Computed values

ZnIr2S4 (No. 62) was studied in DFT-r2SCAN, where its volumetric mass density equals 7.96 g/cm3, its energy relative to competing phases equals 113 meV atom⁻¹ and its cohesive energy equals 4.46 eV per atom.

Within DFT-r2SCAN, Pr4Ni25 (P63/mmc) is found to have a volumetric mass density of 8.81 g/cm3, an energy relative to competing phases of 40 meV atom⁻¹ and a D(EF) of 0.80 per eV per atom.

HfPt5In (No. 123) was studied in DFT (LDA), where its volumetric mass density equals 17.84 g/cm3, its energy relative to competing phases equals 83 meV atom⁻¹ and its D(EF) equals 0.30 per eV per atom.

Within DFT-r2SCAN, KNbN2 (No. 33) is found to have a volumetric mass density of 3.60 g/cm3, an energy relative to competing phases of -236 meV atom⁻¹ and a cohesive energy of 5.22 eV per atom.

Within DFT-r2SCAN, V2W10N13 (No. 139) is found to have a volumetric mass density of 12.84 g/cm3, an energy relative to competing phases of 43 meV atom⁻¹, a cohesive energy of 6.65 eV per atom and a D(EF) of 0.28 per eV per atom.

Sc2GaAlO6 (P21/c) was studied in DFT-r2SCAN, where its volumetric mass density equals 4.87 g/cm3, its energy relative to competing phases equals 37 meV atom⁻¹ and its cohesive energy equals 6.39 eV per atom.

MnCoNiGe (No. 131) was studied in DFT-r2SCAN, where its volumetric mass density equals 8.56 g/cm3, its energy relative to competing phases equals 2 meV atom⁻¹, its cohesive energy equals 4.42 eV per atom and its D(EF) equals 0.28 per eV per atom.

Within DFT-r2SCAN, Mg2CoNi3 (No. 194) is found to have a volumetric mass density of 6.08 g/cm3, an energy relative to competing phases of 13 meV atom⁻¹, a cohesive energy of 3.79 eV per atom and a D(EF) of 0.68 per eV per atom.

Li3Ca3Y3Mg17Zn3H (No. 160) (no spin) was studied in DFT-r2SCAN, where its volumetric mass density equals 2.48 g/cm3, its cohesive energy equals 2.11 eV per atom and its D(EF) equals 0.496 per eV per atom.

NaAuCl4 (No. 36) was studied in DFT-r2SCAN, where its volumetric mass density equals 3.65 g/cm3, its energy relative to competing phases equals 26 meV atom⁻¹ and its cohesive energy equals 2.59 eV per atom.

Within DFT-r2SCAN, L10 platinum manganese is found to have a volumetric mass density of 14.13 g/cm3, a cohesive energy of 5.21 eV per atom and a D(EF) of 0.088 per eV per atom.

BaAl2As2 (No. 14) was studied in r²SCAN+rVV10, where its volumetric mass density equals 4.39 g/cm3, its energy relative to competing phases equals 13 meV atom⁻¹ and its cohesive energy equals 4.03 eV per atom.

Hf6W3Mo2Re6Zn (No. 5) was studied in DFT-r2SCAN, where its volumetric mass density equals 15.91 g/cm3, its energy relative to competing phases equals 19 meV atom⁻¹, its cohesive energy equals 6.98 eV per atom and its D(EF) equals 0.53 per eV per atom.

Within r²SCAN+rVV10, lithium dichromate (No. 14) is found to have a volumetric mass density of 3.10 g/cm3, an energy relative to competing phases of -2 meV atom⁻¹ and a cohesive energy of 4.79 eV per atom.

Within DFT-r2SCAN, AlZr3GeSiSe3 (No. 31) is found to have a volumetric mass density of 6.16 g/cm3, an energy relative to competing phases of 17 meV atom⁻¹, a cohesive energy of 5.24 eV per atom and a D(EF) of 0.20 per eV per atom.

Li6Al7O14 (R-3) was studied in DFT-r2SCAN, where its volumetric mass density equals 3.36 g/cm3, its cohesive energy equals 5.64 eV per atom and its D(EF) equals 0.191 per eV per atom.